Computed values

monoclinic Ge1 Li2 Pb1 S3 Se1 (#8); DFT-HSE06; mean nearest-neighbour (NN) distance of sulfur for a coordination number of 3 2.378 Å